[DFT-PBE] ordered AlSb₀.₇₅P₀.₂₅ (P4̄3m): energy relative to the composition-weighted average of AlSb and AlP in their F4̄3m forms = 53.85 meV/atom